a-InGaZnO4 functionalized with OH at 6.9 groups/nm², surface Ga atom (bonded to 5 O; 4.4 Å below the adsorbate-free surface's top heavy atom) beside reacted SiH2I2 (split into SiH2 (on O), I (on Zn) and I (on In)), coverage 0.86 per nm²; r²SCAN ΔSCF on r²SCAN+rVV10 geometries (remark: its lab check passed, but had no case like this; one small patch, and a learned potential made the glass; the surface is metastable, as it has a lower form; other products may be lower); core-level Ga 2p3/2 binding-energy shift (relative to the substrate's own line): 0.23 eV; initial-state part of the Ga 2p3/2 shift (relative to the substrate's own line): 0.07 eV; final-state (screening) part of the Ga 2p3/2 shift (relative to the substrate's own line): 0.16 eV